Simulation summary

We ran r²SCAN molecular dynamics on a recoiling S atom in molybdenum disulfide (2H, bonded to 3 Mo, 150 atoms at 0 K, r2SCAN+rVV10 lattice, kick [0.7 0.3 -1 0.48], 31° off bond, 0.8 Å impact parameter with the S atom 4.4 Å ahead, one run after a 51.4 eV kick) and found that its kinetic energy of the struck atom (at 3.88 fs) is 46.32 eV, its kinetic energy of the struck atom (at 5.25 fs) is 41.32 eV, its kinetic energy of the struck atom (at 8.29 fs) is 29.29 eV, its kinetic energy of the struck atom (at 11.81 fs) is 25.59 eV, its kinetic energy of the struck atom (at 17.3 fs) is 24.40 eV and its kinetic energy of the struck atom (at 26.81 fs) is 12.18 eV.

We ran r²SCAN molecular dynamics on a recoiling Al atom in aluminum antimonide (No. 216) (one 9.95 eV recoil event along [0.27 -0.77 1] in a 144-atom cell at 0 K, 4-fold coordinated by Sb, launched 48° from the vector to a bonded neighbour, initial line of flight passing 1.1 Å from the Al atom 4.2 Å ahead) and found that its kinetic energy of the struck atom (at 3.98 fs) is 9.56 eV, its kinetic energy of the struck atom (at 5.34 fs) is 9.27 eV, its kinetic energy of the struck atom (at 8.13 fs) is 8.55 eV, its kinetic energy of the struck atom (at 11.05 fs) is 7.72 eV, its kinetic energy of the struck atom (at 17.32 fs) is 6.60 eV and its kinetic energy of the struck atom (at 23.91 fs) is 6.46 eV.

When a recoiling W atom in tungsten disulfide (2H structure, 6-fold S coordination, 150 atoms per simulation cell, 0 K, r2SCAN+rVV10 lattice, initial velocity ≈3° from [-1010] and 38° from one of the atom's outgoing bond vectors, along a line missing the S 1.9 Å ahead by 1.5 Å, single 32.6 eV recoil event) is calculated with r²SCAN molecular dynamics (remark: may be off, as a trajectory didn't conserve energy well), the kinetic energy of the struck atom (at 97.92 fs) is 0.83 eV, the kinetic energy of the struck atom (at 139.74 fs) is 1.18 eV, the kinetic energy of the struck atom (at 208.82 fs) is 0.37 eV, the kinetic energy of the struck atom (at 312.97 fs) is 0.30 eV, the kinetic energy of the struck atom (at 472.44 fs) is 1.16 eV and the kinetic energy of the struck atom (at 706.75 fs) is 0.25 eV.

When a recoiling As atom in aluminum arsenide (No. 216) (144-atom simulation box at 0 K, one trajectory at recoil energy 17.2 eV, 4 bonded Al neighbours, knock-on along [0.17 -1 0.01] at 48° to the direction towards one of them, Al atom 4.4 Å forward along the recoil axis and 1.6 Å off it) is calculated with r²SCAN molecular dynamics, the kinetic energy of the struck atom (at 6.41 fs) is 16.25 eV, the kinetic energy of the struck atom (at 8.15 fs) is 15.71 eV, the kinetic energy of the struck atom (at 11.72 fs) is 14.43 eV, the kinetic energy of the struck atom (at 19.39 fs) is 11.78 eV, the kinetic energy of the struck atom (at 27.86 fs) is 9.73 eV and the kinetic energy of the struck atom (at 39.62 fs) is 7.94 eV.

We ran r²SCAN molecular dynamics on a recoiling B atom in boron nitride (hexagonal BN structure, bonded to 3 N, 192-atom cell at 0 K, at r2SCAN+rVV10's lattice, kicked about 3° off [0001], 88° from pointing at a bonded neighbour, on a line that passes 0.2 Å from the N atom 3.2 Å ahead, one trajectory after a recoil of 39.1 eV) and found that its kinetic energy of the struck atom (at 22.97 fs) is 1.44 eV, its kinetic energy of the struck atom (at 34.95 fs) is 4.58 eV, its kinetic energy of the struck atom (at 50.59 fs) is 3.61 eV, its kinetic energy of the struck atom (at 76.27 fs) is 4.11 eV, its kinetic energy of the struck atom (at 114.59 fs) is 1.74 eV and its kinetic energy of the struck atom (at 171.14 fs) is 1.50 eV.

We ran r²SCAN molecular dynamics on a recoiling O atom in disilicon dinitride oxide (sinoite structure, axes c < b < a, PKA bonded to 2 Si, 200-atom supercell, 0 K, recoil about 3° off [010] and 74° from the nearest bond direction, impact parameter 1.6 Å to the Si atom 0.4 Å ahead, single trajectory at 18.8 eV PKA energy) and found that its kinetic energy of the struck atom (at 28.3 fs) is 3.81 eV, its kinetic energy of the struck atom (at 41.78 fs) is 2.86 eV, its kinetic energy of the struck atom (at 63.41 fs) is 1.15 eV, its kinetic energy of the struck atom (at 94.25 fs) is 0.21 eV, its kinetic energy of the struck atom (at 141.12 fs) is 0.00 eV and its kinetic energy of the struck atom (at 209.39 fs) is 0.03 eV.

When a recoiling As atom in As2GaIn (CuAu-ordered zinc-blende lattice, recoiling atom coordinated by 2 Ga and 2 In, 144-atom supercell at 0 K, launched along [0.53 -1 -0.79] (57° from the nearest bonded neighbour), 1.5 Å impact parameter on the In atom 4.7 Å ahead, one trajectory, recoil energy 11.9 eV) is calculated with r²SCAN molecular dynamics, the kinetic energy of the struck atom (at 675.87 fs) is 0.13 eV.

We ran r²SCAN molecular dynamics on a recoiling Sb atom in antimony telluride (tetradymite-type host, struck atom bonded to 6 Te, 140-atom supercell, 0 K, lattice from r2SCAN+rVV10, kick about 3° from [11-20], 43° from a neighbour bond, straight-line path 0.2 Å from the Sb atom 4.3 Å ahead, one MD trajectory after a 7.57 eV recoil) and found that its kinetic energy of the struck atom (at 79.7 fs) is 0.43 eV, its kinetic energy of the struck atom (at 115.28 fs) is 0.26 eV, its kinetic energy of the struck atom (at 175.28 fs) is 0.25 eV, its kinetic energy of the struck atom (at 257.78 fs) is 0.07 eV, its kinetic energy of the struck atom (at 385.28 fs) is 0.23 eV and its kinetic energy of the struck atom (at 572.78 fs) is 0.07 eV.

We ran r²SCAN molecular dynamics on a recoiling Al atom in aluminum nitride (No. 186) (one trajectory in a 192-atom wurtzite supercell at 0 K, primary knock-on atom bound to 4 N and given 97.2 eV of kinetic energy, impulse approx. 3° from [10-10] and 59° from aiming at a bonded neighbour, launch line offset 0.5 Å from the N atom 3.6 Å ahead) and found that its kinetic energy of the struck atom (at 3.42 fs) is 91.95 eV, its kinetic energy of the struck atom (at 4.72 fs) is 88.89 eV, its kinetic energy of the struck atom (at 7.4 fs) is 78.98 eV, its kinetic energy of the struck atom (at 10.73 fs) is 49.51 eV, its kinetic energy of the struck atom (at 16.26 fs) is 24.62 eV and its kinetic energy of the struck atom (at 24.11 fs) is 15.06 eV.